First-principles data

Within HSE06 ΔSCF on r²SCAN+rVV10 geometries, a surface Ge atom (bonded to 3 Ge, and to N of the adsorbate; 0.1 Å above the adsorbate-free surface's top heavy atom) beside the adsorbed product of the step Ge-H* + SiH3(NiPr2) → Ge-NiPr2* + SiH4 on H–Ge(100)(2×1) with one Ge–H bond per dimer atom (adsorption density 0.78 nm⁻²) (remark: a 3p hole stands in for the 3d one; the product may have lower forms) is found to have a core-level Ge 3d5/2 binding energy (from the vacuum level of the adsorbate-free surface, calibrated to one measured line) of 34.05 eV and a core-level Ge 3d5/2 binding-energy shift (relative to the substrate's own line) of 0.34 eV.